pseudomorphic Nb film on Ir(111) by r2SCAN+rVV10 => lower principal epitaxial strain with respect to its own bcc (110) (positive = tensile) -17.7 %, larger principal misfit strain relative to its own bcc (110) (tensile positive) 0.8 %, equi-biaxial in-plane strain referenced to volume-matched fcc (111) (positive = tensile) -7.6 %
pseudomorphic Mo on Zn(0001) by r2SCAN+rVV10 => lower principal epitaxial strain with respect to its own bcc (110) (positive = tensile) -17.5 %, larger principal misfit strain relative to its own bcc (110) (tensile positive) 1.1 %, equi-biaxial in-plane strain referenced to volume-matched fcc (111) (positive = tensile) -7.4 %
pseudomorphic V film on Pt(111) by r2SCAN+rVV10 => lower principal epitaxial strain with respect to its own bcc (110) (positive = tensile) -6.7 %, larger principal misfit strain relative to its own bcc (110) (tensile positive) 14.3 %, equi-biaxial in-plane strain referenced to volume-matched fcc (111) (positive = tensile) 4.7 %
pseudomorphic Ru film on Nb(110) by r2SCAN+rVV10 => lower principal misfit strain (positive if stretched) (against its own hcp (0001)) -0.3 %, higher principal misfit strain (positive if stretched) (against its own hcp (0001)) 22.1 %, equi-biaxial in-plane strain referenced to volume-matched bcc (110) (positive = tensile) 10.1 %